Calculated properties

Crystal, Symmetry, Case, Theory, Remark, Result
Pd8CuGe2 (001), No. 71, 17.2 Å film, r2SCAN meta-GGA, -, density of states N(E) averaged over approximately EF ± 0.2 eV 0.440 states/eV per atom
MgTiZn2 (110), No. 225, 4.5 Å film, r2SCAN meta-GGA, -, surface energy per unit area 1.2 J/m2
Ta3Nb3W2C4, No. 156, "neutral missing C atom (V_C) (next to 6 Ta), 48-atom cell, from the pure elements", HSE06 hybrid DFT, doubtful: it includes the strain energy of another functional's geometry, energy of formation 3.3 eV
BaWFeP2 (100), No. 119, 5.8 Å film, PBEsol+DMFT, -, largest persistent d-electron local moment in the paramagnet 2.032 Bohr magnetons; maximum instantaneous local moment of a d shell 2.389 Bohr magnetons
Nb2W2Mo3C7, No. 156, -, SG4, doubtful: it includes the strain energy of another functional's geometry, enthalpy of formation -0.2 eV per atom
Cd6TeS4Se, No. 8, -, Stillinger-Weber (force field), -, transverse sound velocity vt of the polycrystalline aggregate 2.558 km s⁻¹; Debye temperature from elastic constants 282.8 K
BaSrTl2I6, No. 146, "neutral Ba-on-Tl antisite (Ba_Tl) (site 2 of 2), 30-atom cell", SCAN0, -, computed widest DOS gap near the Fermi level EF 3.317 eV; computed occupied-unoccupied gap 1.782 eV; total spin moment ms of the cell 1 Bohr magnetons; largest local spin magnetic moment μ_spin 0.167 Bohr magnetons
Ag4Cu, Pmmm, -, EAM (force field), -, volume per atom 16 Å³/atom